Computed values

copper germanate, neutral vacancy on the Cu sublattice in a sheet, 30-atom cell by HSE06 (remark: not the ground state) -> VBM depth below vacuum 7.87 eV
ordered Mg0.2Zn0.8S0.8Se0.2(100) surface (Imm2), 3.9 Å film by r²SCAN -> VBM depth below vacuum 6.14 eV
K2CuIrH6 (P-3m1), (11-20) surface, 5.6 Å film by HSEsol -> VBM depth below vacuum 4.19 eV
Fr2NiCl6(110) surface (Fm-3m), 7.3 Å film by HSE06 -> VBM depth below vacuum 7.50 eV
Al2SiS (I-42d), (110) surface, 15.7 Å film by HISS -> VBM depth below vacuum 5.68 eV
ordered Mg0.5Zn0.5O(001) surface (I41/amd), 6.4 Å film by HSEsol -> VBM depth below vacuum 5.51 eV
ordered Ga0.5Al0.5N, (010)-oriented film, about 8 Å thick, with B for the outermost Ga by TASK -> VBM depth below vacuum 5.03 eV
RbNbCl6(11-20) surface (R-3), 4.7 Å film by r²SCAN -> VBM depth below vacuum 7.78 eV
InSnSe3 (P-31m), 2D form, 2 layers by PBEsol+D3(BJ) -> VBM depth below vacuum 5.48 eV
lanthanum lutetium oxide(11-20) surface (P3m1), 5.6 Å film by r²SCAN -> VBM depth below vacuum 4.12 eV
ordered Hf0.75Ti0.25S1.25Se0.75 (Cm), 2D form, 1 layer by r2SCAN+D3(BJ) -> VBM depth below vacuum 6.19 eV
AcZnAsO(101) surface (P4/nmm), 7.6 Å film by BEEF-vdW -> VBM depth below vacuum 2.90 eV
BaMg2FeH8(10-10) surface (P-3m1), 7.8 Å film by LDA -> VBM depth below vacuum 4.05 eV
CdHg3Se2Te2 (R3m), (11-20) surface, 8.9 Å film by HSE06 -> VBM depth below vacuum 5.63 eV
MgCd2Zn3S6 (P31m), (10-10) surface, 11.7 Å film by MGGAC -> VBM depth below vacuum 6.77 eV
barium hexafluorotitanate, (11-20)-oriented film, about 7 Å thick, with H for the outermost F by PBEsol -> VBM depth below vacuum 6.35 eV